Q: What does HSE06 hybrid DFT give for a complex of an Al-for-Hf substitution and a Nb-for-Hf substitution in m-hafnium oxide (charge -1, spin 1/2, about C1 symmetry, nucleus: Hf with 7 O at 2.04 to 2.26 Å, 3.47 Å from the atom with the most spin) (remark: hardly checked against measurements for such a metal; the isotropic part lacks core polarization)?
A: The ¹⁷⁷Hf principal hyperfine coupling constant (smallest in magnitude) is 5.61 MHz, the principal component of A(¹⁷⁷Hf) with the second-largest magnitude is 5.96 MHz and the ¹⁷⁷Hf principal hyperfine coupling constant (largest in magnitude) is 6.23 MHz.